DFT results

Task: estimate the HSE06, without spin-orbit coupling result for MgAl2S4 (R-3m).
Answer: calculated photodiode Eg 2.98 eV

Task: estimate the Boltzmann equation in PET-MAD, on a structure that the potential relaxed and DFT didn't result for cubic Zr3NbRu8GaSn3 (No. 221) (temperature: 300).
Answer: MLIP-BTE ⟨κ_lat⟩ at 300 K 20.46 W/mK, highest principal lattice thermal conductivity at 300 K from the Peierls–Boltzmann equation with a machine-learned force field 20.46 W/mK, phonon thermal conductivity κph in the direction where it is lowest, from the Boltzmann equation with an ML potential at 300 K 20.46 W/mK, ratio of maximum to minimum directional lattice thermal conductivity at 300 K from the Boltzmann transport equation with a machine learning interatomic potential 1.00, isotopically pure mean κL at 300 K (MLIP, BTE) 25.17 W/mK and avg. phonon linewidth/frequency (300 K, BTE, ML potential) 0.22 %

Q: What does DFT-r2SCAN give for AgCrS2 (R3m)?
A: The formation energy is -0.7 eV atom⁻¹.

Q: What does PBEsol, with HSE06's band energies give for monoclinic BeP2 (No. 4) (carriers: electrons)?
A: The mobility of electrons along the most favourable axis, calculated with full matrix elements is 950 cm2/V·s, the electron weighted mobility μw (mobility × DOS mass^(3/2)) is 450 cm2/V·s, the electron momentum relaxation time is 160 fs, the absolute value of the Seebeck coefficient S at n = 10¹⁸ cm⁻³ (n-type, same model) is 410 uV/K, the relative contribution of acoustic phonons to the resistivity for conduction electrons, to the nearest 5 per cent is 15 % and the DOS effective mass m*d of electrons with HSE06 band energies is 0.87 m_e.